Calculated properties

At the Boltzmann equation in PET-OMat, on a structure that the potential relaxed and DFT didn't level, AlTiSiO5 [Pnma] (temperature: 300) (remark: without scattering by spins) shows a MLIP-based phonon thermal conductivity in the b direction at 300 K from Boltzmann transport theory of 6.73 W m⁻¹ K⁻¹ and a phonon thermal conductivity along the c axis at 300 K from the BTE with an ML potential of 8.72 W m⁻¹ K⁻¹. At the Boltzmann equation in PET-OMat, on a structure that the potential relaxed and DFT didn't level, nickel dichromate [P21] (temperature: 300) (remark: without scattering by spins) shows a MLIP-based phonon thermal conductivity in the b direction at 300 K from Boltzmann transport theory of 1.02 W m⁻¹ K⁻¹ and a phonon thermal conductivity along the c axis at 300 K from the BTE with an ML potential of 1.23 W m⁻¹ K⁻¹.